First-principles data

Pd3CuAg3O8 (No. 12) / r2SCAN+U / orbital-resolved DOS at EF for Ag 4d (eV⁻¹ per Ag atom): 0.047 / orbital-resolved DOS at EF for Cu 3d (eV⁻¹ per Cu atom): 0.030 / orbital-resolved DOS at EF for Pd 4d (eV⁻¹ per Pd atom): 0.44 / orbital-resolved DOS at EF for O 2p (eV⁻¹ per O atom): 0.15
Np2O5Cl4 (P-1) / r2SCAN+rVV10 / electron density-of-states effective mass: 42 m0 / effective density of states in the conduction band at room temperature: 6.7e+21 per cm³ / energy separation between the two lowest conduction bands: 0.00 eV / effective hole mass: 5.5 m0 / density-of-states mass md* for holes: 7.4 m0 / hole effective density of states (Nv) at room temperature: 5e+20 per cm³